Computed values

CaO₂ (space group C2/c, #15) by DFT (r2SCAN) → V/N 12.4 Å³/atom
Al2S2Se (space group Imm2) by MACE-MPA-0+D3(BJ) (machine-learned potential) (remark: without LO-TO splitting) → highest Γ-point phonon frequency 436 cm^-1
N₂Ta₃V (space group P3m1, #156) by DFT-PBEsol → lowest optical-branch frequency at the BZ center (negative for an imaginary mode) 65.42 cm^-1, phonon contribution to the basal-plane electrical resistivity at 300 K 18.23 μΩ cm, 300 K lattice-scattering resistivity along c 16.58 μΩ cm, e-ph coupling constant 0.448, average distance an electron travels between collisions at 300 K 6.289 nm
BaBiO₆SbSr (space group Cm, #8) by MACE-MPA-0 (machine-learned potential) → E_form -2.20 eV/atom
K₅PS (space group P4/mmm, #123) by DFT (r2SCAN) → calculated density 1.909 g cm⁻³, mean distance to the closest neighbouring atom 3.270 Å, unit-cell edge length a 5.355 Å, cell parameter along the c axis 7.841 Å, average distance from the K site to its first coordination shell 3.549 Å
LaCr2Si2C (space group P4/mmm), -0.5% uniaxial strain along [001] by SevenNet-0 (machine-learned potential) → V/N 14.6 Å³/atom
CsLiTe₂Zn (space group I-4m2, #119) by WC → E_form -0.87 eV/atom
Ag₂Al₂La (space group I4/mmm, #139), +0.75% biaxial strain in the (110) plane by DFT (r2SCAN) → density of electronic states g(E) within roughly 0.2 eV on either side of the Fermi level 0.574 states/eV per atom, E(ε) − E(0) 0.885 meV/atom, direction-averaged in-plane stress σip (positive for tension) 0.839 GPa